First-principles data

| compound | symmetry | system | functional | remark | result | experiment |
|---|---|---|---|---|---|---|
| Ir5Rh4 | I4/mmm | (100) surface, 16.1 Å film | r²SCAN | - | theoretical band gap 0.0 eV | - |
| D019 Fe₃Ga | - | Na_Ga center, substitution level 1/6 | r²SCAN | - | density of states within about 0.4 eV of the Fermi energy 0.641 states/eV per atom; DOS spin polarization near EF -47.02 %; M_tot per cell 45.74 μB; maximum spin magnetic moment on a single atom 2.708 μB | - |
| Mg₃Nb₆O₁₁ | P3̄m1 | P_O center (next to 1 Mg and 3 Nb), substitution level 1/22 | HSE06 | - | substitutional energy 5.6 eV | - |
| MnCr₂Co₆Ge₃ | C2/m | - | PBEsol | - | magnetization M 1.1 μ_B/atom | - |
| W₃MoGeSi₇ | Imm2 | Nb_W center (next to 1 Ge and 9 Si), substitution level 1/9 | MACE-MPA-0 (machine-learned potential) | - | substitutional energy -0.4 eV | - |
| MnCoSe₂ | P4̄m2 | 2D form, 4 monolayers | LDA | doubtful | magnetization M 0.3 μ_B/atom | - |
| β-LiSn | I4₁/amd | - | optB86b-vdW | doubtful: it includes the strain energy of another functional's geometry | E_f -0.4 eV/atom | LiSn (ζ): formation enthalpy -70.2 kJ/mol, or -0.364 eV/atom |
| Na₅Co₂S₄Br | I4mm | neutral Coᵢ center, cell size N_atoms = 36 | PBEsol | doubtful | M_tot per cell 1 μB; maximum spin magnetic moment on a single atom 1.791 μB | - |
| Y₄SnTe₄ | C2/m | (010) facet, 6.4 Å thick film | r²SCAN | - | nearest-neighbor distance averaged over all atoms 2.995 Å; height difference between the highest and lowest nuclei in the film 4.872 Å; shortest interatomic distance 2.949 Å | - |
| Sc₅GeTe₄ | I4/m | (100) facet, 18.2 Å thick film | BEEF-vdW | - | work function φ 3.5 eV | - |
| GaAlS₃ | Cmc2₁ | 2D form, layer count 1 | rVV10 | - | ionization potential (IP) 6.9 eV | - |
| Sr3AsClBr2 | P4/mmm | neutral Br-on-Cl antisite, 28-atom cell, from the pure elements | r²SCAN | - | defect formation enthalpy ΔHf 0.3 eV | - |
| CdHgZn2Te4 | Cm | - | Stillinger-Weber (force field) | without LO-TO splitting | highest-frequency Γ mode without LO–TO splitting 264 cm⁻¹ | - |
| Pt₂NiCuAl₆ | P3m1 | neutral V_Al center (next to 3 Ni and 3 Pt), cell size N_atoms = 30 | r2SCAN+SOC | - | density of states within about 0.4 eV of the Fermi energy 0.246 states/eV per atom | - |
| SrYGa₄ | I4̄m2 | (100) facet, 6.3 Å thick film | r2SCAN+SOC | - | density of states within about 0.2 eV of the Fermi energy 0.713 states/eV per atom | - |
| Sr₃P₂ | P3̄m1 | (101̄0) facet, 4.4 Å thick film | PBEsol | - | nearest-neighbor distance averaged over all atoms 2.935 Å; height difference between the highest and lowest nuclei in the film 3.315 Å; shortest interatomic distance 2.914 Å | - |
| Mg₅ZrTa₃ | Imm2 | - | r²SCAN | - | mass density 6.792 g cm⁻³; nearest-neighbor distance averaged over all atoms 2.861 Å; lattice parameter a 3.567 Å; cell parameter along the b axis 10.17 Å; lattice constant c 10.18 Å; average distance d_avg from Zr to the 12 nearest atoms 3.104 Å | - |
| MnCo₂Ga₄ | P4/mmm | neutral Mn_Co center (8-fold site), cell size N_atoms = 28 | r²SCAN | doubtful: the run may have ended in a false, metastable or unconverged electronic or spin state | DOS spin polarization near EF -4.00 %; M_tot per cell 4.113 μB | - |
| HfVSnS₆ | Cm | - | LDA | doubtful: it includes the strain energy of another functional's geometry | E_f -1.0 eV/atom | - |
| Pb₂Sn₂SSe₃ | P4mm | (110) facet, 6.0 Å thick film | PBEsol | - | conduction band minimum below the vacuum level 3.2 eV | - |
| β-BeO | - | Pt_Be center, 6.25% Pt-doped | PBEsol | - | lattice parameter a 4.734 Å; lattice constant c 2.723 Å; average bond length at the dopant site (4 nearest neighbors) 2.060 Å; relative change in volume per atom 6.873 % | - |
| Ti₃TaNb₂Ru₆ | P3̄m1 | (101̄0) facet, 11.4 Å thick film | PBEsol | - | density of states within about 0.2 eV of the Fermi energy 0.758 states/eV per atom | - |
| Zr₂Rh₂Ag | P4/mbm | - | r2SCAN+SOC | - | density of states within about 0.4 eV of the Fermi energy 0.639 states/eV per atom | - |
| W₃MoS₇Te | P3m1 | Bi_Te center, substitution level 1/4 | rVV10 | - | substitutional energy 1.2 eV | - |